crystal & space group & case & theory & result \\
\hline
cubic ordered Sr$_{0.5}$Ca$_{3.5}$Pd & Fm$\bar{3}$m & - & DFT-r2SCAN & minimum ħω_p over polarizations 3.30 eV; flat-surface absorptance averaged over the solar spectrum 29 %; plasmonic FOM (−Re ε/Im ε) at 633 nm 1.37; spectral reflectance at 633 nm 70 %; light transmittance τ$_v$ of a layer of thickness 10 nm under daylight illumination 57 %; polarization-dependent reflectance difference (633 nm) 0 points \\
cubic Th$_2$MgTe & Fm$\bar{3}$m & wavelength: 633, thickness: 10 & DFT-PBEsol & minimum ħω_p over polarizations 3.85 eV; spectral reflectance at 633 nm 72 %; plasmonic FOM (−Re ε/Im ε) at 633 nm 0.84; color coordinate L* 87; redness (a*) -1; b* 5 \\
Ag2Te3Se & P-3m1 & wavelength: 633, thickness: 10 & DFT-PBEsol & minimum ħω_p over polarizations 4.37 eV; spectral reflectance at 633 nm 80 %; plasmonic FOM (−Re ε/Im ε) at 633 nm 1.24; color coordinate L* 92; redness (a*) 0.00; b* 0.00 \\
LiCuTi2O3 & P4/mmm & wavelength: 633, thickness: 10 & DFT-r2SCAN & minimum ħω_p over polarizations 3.33 eV; intermediate principal plasma energy normalized to the largest 1; photon-energy span of the optically clear window above the lowest-lying plasmon mode 0.00 eV; spectral reflectance at 633 nm 34 %; plasmonic FOM (−Re ε/Im ε) at 633 nm 0.00; color coordinate L* 70 \\
Ca2N & R-3m & - & DFT-r2SCAN & minimum ħω_p over polarizations 0.88 eV; flat-surface absorptance averaged over the solar spectrum 67 %; light transmittance τ$_v$ of a layer of thickness 200 nm under daylight illumination 5 % \\
Li2Pt3Al6 & P-3m1 & - & DFT-r2SCAN & minimum ħω_p over polarizations 5.72 eV; flat-surface absorptance averaged over the solar spectrum 24 %; plasmonic FOM (−Re ε/Im ε) at 633 nm 4.09; spectral reflectance at 633 nm 87 %; light transmittance τ$_v$ of a layer of thickness 10 nm under daylight illumination 74 % \\
cubic KBaSb$_2$O$_6$ & Fm$\bar{3}$m & - & DFT-r2SCAN & minimum ħω_p over polarizations 4.10 eV; flat-surface absorptance averaged over the solar spectrum 43 %; plasmonic FOM (−Re ε/Im ε) at 633 nm 1.34; spectral reflectance at 633 nm 56 %; light transmittance τ$_v$ of a layer of thickness 10 nm under daylight illumination 98 %; polarization-dependent reflectance difference (633 nm) 0 points \\
cubic NaSrAu$_2$ & Fm$\bar{3}$m & wavelength: 633, thickness: 10 & DFT-PBEsol & minimum ħω_p over polarizations 4.91 eV; intermediate principal plasma energy normalized to the largest 1; photon-energy span of the optically clear window above the lowest-lying plasmon mode 0.00 eV; spectral reflectance at 633 nm 30 %; plasmonic FOM (−Re ε/Im ε) at 633 nm 0.00; color coordinate L* 72 \\
ThTe & P-6m2 & - & r²SCAN+rVV10 & minimum ħω_p over polarizations 0.83 eV; flat-surface absorptance averaged over the solar spectrum 51 %; plasmonic FOM (−Re ε/Im ε) at 633 nm 0.31; spectral reflectance at 633 nm 34 %; light transmittance τ$_v$ of a layer of thickness 200 nm under daylight illumination 1 %; polarization-dependent reflectance difference (633 nm) 33 points \\
orthorhombic IrBr$_2$F$_2$ & Cmmm & - & DFT-r2SCAN & minimum ħω_p over polarizations 2.01 eV; flat-surface absorptance averaged over the solar spectrum 74 %; plasmonic FOM (−Re ε/Im ε) at 1550 nm 0.52; spectral reflectance at 1550 nm 64 %; polarization-dependent reflectance difference (1550 nm) 44 points \\
tetragonal SrPd$_2$As$_2$ & I4/mmm & - & DFT-r2SCAN & minimum ħω_p over polarizations 4.37 eV; flat-surface absorptance averaged over the solar spectrum 48 %; plasmonic FOM (−Re ε/Im ε) at 633 nm 0.09; spectral reflectance at 633 nm 51 %; light transmittance τ$_v$ of a layer of thickness 10 nm under daylight illumination 44 %; polarization-dependent reflectance difference (633 nm) 33 points \\
hexagonal CaGaAl & P$\bar{6}$m2 & wavelength: 300, thickness: 10 & DFT-PBEsol & minimum ħω_p over polarizations 4.95 eV; intermediate principal plasma energy normalized to the largest 0.72; spectral reflectance at 300 nm 60 %; plasmonic FOM (−Re ε/Im ε) at 300 nm 0.99; color coordinate L* 83; redness (a*) 0.00 \\
tetragonal SrMgPd & P4/nmm & wavelength: 800, thickness: 10 & DFT-PBEsol & minimum ħω_p over polarizations 2.86 eV; intermediate principal plasma energy normalized to the largest 1; spectral reflectance at 800 nm 75 %; plasmonic FOM (−Re ε/Im ε) at 800 nm 1.01; color coordinate L* 82; redness (a*) 6 \\
orthorhombic Sr$_4$NiAu & Pmc2$_1$ & - & DFT-r2SCAN & minimum ħω_p over polarizations 2.47 eV; flat-surface absorptance averaged over the solar spectrum 38 %; plasmonic FOM (−Re ε/Im ε) at 633 nm 0.81; spectral reflectance at 633 nm 61 %; light transmittance τ$_v$ of a layer of thickness 10 nm under daylight illumination 49 %; polarization-dependent reflectance difference (633 nm) 6 points \\
tetragonal BaTl$_2$Sb & P4/mmm & wavelength: 532, thickness: 10 & DFT-PBEsol & minimum ħω_p over polarizations 3.82 eV; spectral reflectance at 532 nm 64 %; plasmonic FOM (−Re ε/Im ε) at 532 nm 0.66; color coordinate L* 85; redness (a*) 0.00; b* 1 \\
tetragonal RbAu & I4$_1$/amd & - & DFT-r2SCAN & minimum ħω_p over polarizations 1.39 eV; flat-surface absorptance averaged over the solar spectrum 47 %; plasmonic FOM (−Re ε/Im ε) at 633 nm 0.75; spectral reflectance at 633 nm 58 %; light transmittance τ$_v$ of a layer of thickness 10 nm under daylight illumination 84 %; polarization-dependent reflectance difference (633 nm) 52 points \\
orthorhombic SrMg$_2$Ag & Cmcm & wavelength: 300, thickness: 10 & DFT-PBE & minimum ħω_p over polarizations 3.73 eV; spectral reflectance at 300 nm 58 %; plasmonic FOM (−Re ε/Im ε) at 300 nm 1.39; color coordinate L* 89; redness (a*) -3; b* -4 \\
orthorhombic Pt$_8$Si & Cmmm & wavelength: 633, thickness: 10 & DFT-PBEsol & minimum ħω_p over polarizations 4.24 eV; intermediate principal plasma energy normalized to the largest 0.96; spectral reflectance at 633 nm 71 %; plasmonic FOM (−Re ε/Im ε) at 633 nm 0.76; color coordinate L* 85; redness (a*) 1 \\
orthorhombic CuTe & - & - & DFT-r2SCAN & minimum ħω_p over polarizations 0.68 eV; flat-surface absorptance averaged over the solar spectrum 49 %; light transmittance τ$_v$ of a layer of thickness 200 nm under daylight illumination 7 %; intermediate principal plasma energy normalized to the largest 0.68; spectral reflectance at 555 nm 35 %; plasmonic FOM (−Re ε/Im ε) at 555 nm 0.00 \\
C14 CaMg$_2$ & - & wavelength: 250, thickness: 10 & DFT-PBE & minimum ħω_p over polarizations 4.29 eV; spectral reflectance at 250 nm 62 %; plasmonic FOM (−Re ε/Im ε) at 250 nm 1.49; color coordinate L* 89; redness (a*) 0.00; b* 5 \\
tetragonal SrSb$_2$SeF & I4/mmm & - & DFT-r2SCAN & minimum ħω_p over polarizations 0.09 eV; flat-surface absorptance averaged over the solar spectrum 36 %; plasmonic FOM (−Re ε/Im ε) at 633 nm 1.71; spectral reflectance at 633 nm 65 %; light transmittance τ$_v$ of a layer of thickness 10 nm under daylight illumination 77 % \\
tetragonal Sr$_2$NbO$_4$ & I4/mmm & - & r²SCAN+rVV10 & minimum ħω_p over polarizations 0.28 eV; flat-surface absorptance averaged over the solar spectrum 66 %; plasmonic FOM (−Re ε/Im ε) at 633 nm 0.00; spectral reflectance at 633 nm 5 % \\
tetragonal Y$_2$Sb$_2$TeI & P4/nmm & wavelength: 633, thickness: 10 & DFT-PBE & minimum ħω_p over polarizations 0.20 eV; spectral reflectance at 633 nm 39 %; plasmonic FOM (−Re ε/Im ε) at 633 nm 0.00; color coordinate L* 69; redness (a*) 3; b* -2 \\
rhombohedral Sc$_2$PCl$_2$ & R$\bar{3}$m & - & r²SCAN+rVV10 & minimum ħω_p over polarizations 0.21 eV; flat-surface absorptance averaged over the solar spectrum 61 %; plasmonic FOM (−Re ε/Im ε) at 1064 nm 0.85; spectral reflectance at 1064 nm 68 %; light transmittance τ$_v$ of a layer of thickness 10 nm under daylight illumination 60 %; polarization-dependent reflectance difference (1064 nm) 60 points \\
Hf2NCl2 & P-3m1 & wavelength: 633, thickness: 10 & DFT-PBEsol & minimum ħω_p over polarizations 0.39 eV; spectral reflectance at 633 nm 51 %; plasmonic FOM (−Re ε/Im ε) at 633 nm 0.00; color coordinate L* 72; redness (a*) 2; b* 11 \\
half-Heusler MgCuBi & F$\bar{4}$3m & - & r²SCAN+rVV10 & minimum ħω_p over polarizations 3.32 eV; flat-surface absorptance averaged over the solar spectrum 50 %; plasmonic FOM (−Re ε/Im ε) at 250 nm 0.74; intermediate principal plasma energy normalized to the largest 1 \\
CaPdAs & Pnma & - & DFT-r2SCAN & minimum ħω_p over polarizations 2.77 eV; flat-surface absorptance averaged over the solar spectrum 54 %; plasmonic FOM (−Re ε/Im ε) at 633 nm 0.00; spectral reflectance at 633 nm 18 %; light transmittance τ$_v$ of a layer of thickness 10 nm under daylight illumination 61 % \\
hexagonal Cs$_3$PtAu$_2$ & P6$_3$/mmc & wavelength: 1064, thickness: 10 & DFT-PBEsol & minimum ħω_p over polarizations 1.05 eV; photon-energy span of the optically clear window above the lowest-lying plasmon mode 0.00 eV; spectral reflectance at 1064 nm 38 %; plasmonic FOM (−Re ε/Im ε) at 1064 nm 0.23; color coordinate L* 61; redness (a*) 7 \\
monoclinic CaHf$_2$S$_4$ & P2/m & wavelength: 633, thickness: 10 & DFT-PBEsol & minimum ħω_p over polarizations 2.02 eV; photon-energy span of the optically clear window above the lowest-lying plasmon mode 0.10 eV; spectral reflectance at 633 nm 14 %; plasmonic FOM (−Re ε/Im ε) at 633 nm 0.00; color coordinate L* 53; redness (a*) -2 \\
hexagonal Pd$_2$GaSb & P$\bar{6}$m2 & wavelength: 633, thickness: 10 & DFT-r2SCAN & minimum ħω_p over polarizations 5.36 eV; spectral reflectance at 633 nm 54 %; plasmonic FOM (−Re ε/Im ε) at 633 nm 0.48; color coordinate L* 79; redness (a*) -3; b* -2 \\
tetragonal ThPoTe$_3$ & P4/nmm & wavelength: 1100, thickness: 10 & DFT-r2SCAN & minimum ħω_p over polarizations 0.17 eV; spectral reflectance at 1100 nm 61 %; plasmonic FOM (−Re ε/Im ε) at 1100 nm 0.55; color coordinate L* 75; redness (a*) 2; b* 7 \\
orthorhombic TaSe$_4$ & Cccm & - & DFT-r2SCAN & minimum ħω_p over polarizations 1.07 eV; flat-surface absorptance averaged over the solar spectrum 72 %; light transmittance τ$_v$ of a layer of thickness 200 nm under daylight illumination 4 %; spectral reflectance at 633 nm 23 %; plasmonic FOM (−Re ε/Im ε) at 633 nm 0.00; polarization-dependent reflectance difference (633 nm) 12 points \\